First-principles data

At the PBEsol on rescaled r2SCAN cells level, amorphous Ta2N (ISPIN = 1) (remark: not checked against measurements; a learned potential made the glass) shows a density of 15.10 g/cm³.